First-principles data

At the r²SCAN level, InAu₁₁Ba [C2/m] (remark: +0.40 eV and +0.70 eV on other faces) shows a meta-GGA (r2SCAN) adsorption energy for *O of 1.08 eV.

According to r²SCAN, the (101) surface of NbZrSb [Pnma] has a surface energy σ of 1.55 J/m².

At the r2SCAN+rVV10 level, thallium magnesium trifluoride fluoroperovskite shows a volume of 13.4 Å^3/atom.

At the r²SCAN level, the (301) surface of InZn₂Sc₂ [P4/mbm] shows a surface energy σ of 1.35 J/m².

At the r2SCAN+rVV10 level, Bi₄As₂S₃ [C2/m] (elements: metals) shows a minimum swap energy ΔE_swap over pairs of unlike atoms of -0.08 eV.

At the GGA-PBEsol level, an interstitial H atom (Hᵢ) in MnP-type palladium monosilicide shows a H–host binding energy for a single guest atom of -1.12 eV, an effective volume of one added hydrogen atom of 4.7 Å³ and a change in total magnetic moment of the cell on adding one H atom of 0.00 Bohr magnetons.

At the r²SCAN level, Sc₅GeSe₅ [C2/m] shows a shear elastic modulus of 50 GPa and a modulus of elasticity in tension of 123 GPa.

According to r²SCAN, Au₆Cu₅ [Immm] has a formation energy per atom of -0.02 eV/atom.

At the r2SCAN+U level, Sn₂Fe₃Ni₃Li₄O₁₆ [Cm] shows a bulk modulus K of 153 GPa.

According to r2SCAN+rVV10, TiHf₂N [Immm] has a crystal density of 10.81 g/cm3, an energy relative to competing phases of 59 meV atom⁻¹, a cohesive energy of 6.87 eV/atom and a DOS at the Fermi level of 0.44 per eV per atom.

According to r2SCAN+rVV10, Zn₂Cd₂TeSe₃ [C2] has a crystal density of 5.62 g/cm3, an energy relative to competing phases of 25 meV atom⁻¹ and a cohesive energy of 2.78 eV/atom.

According to r²SCAN, the (001) surface of LiKS [P4/nmm] has a surface energy σ of 0.19 J/m².